DFT results

formula	space group	system	method	remark	result
Mg$_{2}$Sc$_{2}$AlGaO$_{8}$	Pm	-	GGA-PBEsol	doubtful	hole mass (harmonic mean over directions) 2.215 m_e
CdMgZn2S2Se2	P2	-	GGA-PBEsol	-	hole mass (harmonic mean over directions) 0.350 m_e; shear modulus (Hill average) 22.10 GPa; Young's modulus (Hill average) 59.28 GPa; highest zone-centre vibration of the computed cell 338.6 cm⁻¹; energy of mixing from CdZn3S2Se2 and CdMg3S2Se2 in the Cmm2 structure 5.419 meV/atom; Poisson's ratio (Hill average) 0.342
WSeTe	Pnnm	-	DFT-LDA	doubtful	hole mass (harmonic mean over directions) 1.155 m_e
Ba$_{3}$Zr$_{2}$SnO$_{9}$	Cmmm	-	DFT-LDA	doubtful	hole mass (harmonic mean over directions) 1.129 m_e
yttrium(III) chloride	C2/m	two-dimensional (2D) nanosheet, N = 2 layers	DFT-LDA	doubtful	hole mass (harmonic mean over directions) 4.394 m_e
SnGeSSe	Pmc2$_{1}$	two-dimensional (2D) nanosheet, N = 2 layers	DFT-LDA	-	hole mass (harmonic mean over directions) 0.498 m_e
Mo$_{3}$S$_{5}$Se	Cm	-	PBE+D3(BJ)	-	hole mass (harmonic mean over directions) 0.719 m_e
SiV$_{2}$MoO$_{10}$	P$\bar{4}$	-	vdW-DF-C09	-	hole mass (harmonic mean over directions) 2.247 m_e
Ba$_{2}$Sr$_{3}$Ta$_{2}$Nb$_{2}$O$_{15}$	P3m1	-	GGA-PBEsol	-	hole mass (harmonic mean over directions) 1.440 m_e; shear modulus (Hill average) 35.84 GPa; Young's modulus (Hill average) 98.46 GPa; highest zone-centre vibration of the computed cell 860.8 cm⁻¹
Sn$_{2}$GeSi$_{5}$	Pm	-	r²SCAN	-	hole mass (harmonic mean over directions) 0.149 m_e; energy of mixing from Sn3Si5 and Ge3Si5 in the Pm structure 8.608 meV/atom
HfGe$_{2}$Si$_{3}$N$_{8}$	Cm	-	GGA-PBEsol	-	hole mass (harmonic mean over directions) 0.633 m_e
Pt$_{2}$Pd$_{2}$Se$_{6}$TeS	P1	-	r²SCAN	-	hole mass (harmonic mean over directions) 0.585 m_e
Al$_{5}$PAs$_{3}$Sb	R3m	-	GGA-PBE	-	hole mass (harmonic mean over directions) 0.274 m_e; shear modulus (Hill average) 38.06 GPa; Young's modulus (Hill average) 95.51 GPa; elastic constant C11 121.7 GPa; elastic constant C12 38.96 GPa
SnSiO$_{4}$	Fmmm	-	GGA-PBE	doubtful	hole mass (harmonic mean over directions) 1.573 m_e
ScInGa$_{2}$Al$_{4}$O$_{12}$	P1	-	GGA-PBE	-	hole mass (harmonic mean over directions) 4.410 m_e
La$_{2}$BiAlO$_{6}$	R$\bar{3}$	-	AM05	-	hole mass (harmonic mean over directions) 1.971 m_e
SnPtS$_{3}$Se	Pm	two-dimensional (2D) nanosheet, 1L	GLLB-SC	-	hole mass (harmonic mean over directions) 0.567 m_e
FeOCl-type zirconium nitride bromide	-	-	DFT-LDA	-	hole mass (harmonic mean over directions) 0.630 m_e
Mo2SeS3	-	sheet	GGA-PBEsol	-	hole mass (harmonic mean over directions) 0.585 m_e
Ba$_{3}$ZrTiSnO$_{9}$	Amm2	-	GGA-PBE	doubtful	hole mass (harmonic mean over directions) 1.353 m_e
In$_{2}$Sc$_{2}$GaAlN$_{6}$	Cm	-	GGA-PBEsol	doubtful	hole mass (harmonic mean over directions) 1.387 m_e
Sc$_{2}$InGa$_{2}$N$_{5}$	Imm2	-	GGA-PBEsol	doubtful	hole mass (harmonic mean over directions) 0.515 m_e
monoclinic InGaAl3Sb5	Cm	-	rev-vdW-DF2	-	hole mass (harmonic mean over directions) 0.085 m_e; energy of mixing from Ga2Al3Sb5 and In2Al3Sb5 in the Imm2 structure 1.869 meV/atom
GeBi$_{2}$Te$_{4}$	R3m	-	rSCAN	-	hole mass (harmonic mean over directions) 0.390 m_e